Crystal  Symmetry  Method  Absorption of a small sphere in water (400 to 700 nm) [μm²/μm³]  Absorption of a small sphere in water (700 to 1350 nm) [μm²/μm³]
AgZnAl₂ intermetallic  R3m, rhombohedral  r2SCAN  5.6  1.5
ZrNiIrSn intermetallic  F4̄3m, cubic  r2SCAN  9.9  5.7
CsCl-type zirconium cobalt  -  r2SCAN  11  7.4
CaIn intermetallic  Pm3̄m, cubic  r2SCAN  24  6.0
C15 LaPt2  Fd-3m  r2SCAN  13  4.2
Ru3P2  P-3m1  r2SCAN  11  8.5
NbRh₆Zn₅ intermetallic  Cmmm, orthorhombic  r2SCAN  11  5.2
TiSbS₄  C2/m, monoclinic  r2SCAN+rVV10  13  4.9